Crystal & Space group & Method & Computed widest gap near the Fermi level [eV] & Computed gap between filled and empty levels [eV] \\
\hline
trigonal Al2MoO9Sr3 & P-3m1 & PBEsol & 2.820 & 1.392 \\